We ran rev-vdW-DF2 on Mo((CH3)3CN)2Cl2* → Mo((CH3)3CN)2Cl* + Cl* over Mo(110) at 11.4 preadsorbed Si per nm² (lateral cell area: 1.75 nm²) (remark: this method missed its lab check on clean surfaces' barriers; the surface itself rearranges) and found that its energy of the activated complex relative to the reactant in the gas phase is -2.23 eV.

We ran RPBE//rev-vdW-DF2 on the elementary step SiH(CH3)3* → Si(CH3)3* + H* on Cl-covered Ru(0001) with 5.9 preadsorbed Cl atoms per nm² (lateral cell area: 1.02 nm²) (remark: any barrier to entering the layer is left out) and found that its energy of the activated complex relative to the reactant in the gas phase is 1.09 eV.

When the reaction Rh(Me-amd)(CO)2* → Rh(CH3NC(CH3)NCH2)(CO)2* + H* on Rh(111) precovered with 10.2 H per nm² (1.57 nm² cell, Me-amd: N,N'-dimethylacetamidinate) is calculated with optB88-vdW//rev-vdW-DF2 (remark: the same calculation in rev-vdW-DF2 missed its lab check on clean surfaces' barriers), the energy of the activated complex relative to the reactant in the gas phase is -2.45 eV and the change in apparent activation energy relative to the clean surface, both measured from the gas phase is 0.35 eV.

When the reaction HCOOH* → COOH* + H* on Ir(111) precovered with 3.1 acac per nm² (1.61 nm² cell, acac: acetylacetonate) is calculated with r2SCAN+rVV10//rev-vdW-DF2 (remark: the same calculation in rev-vdW-DF2 missed its lab check on clean surfaces' barriers; the layer has a lower arrangement that the search missed; counts from the reactant's rearranged layer; the top may be too high, as its layer is in a higher form than the reactant's; the search may have missed a lower arrangement of the layer; any barrier to entering the layer is left out), the energy of the activated complex relative to the reactant in the gas phase is -0.31 eV.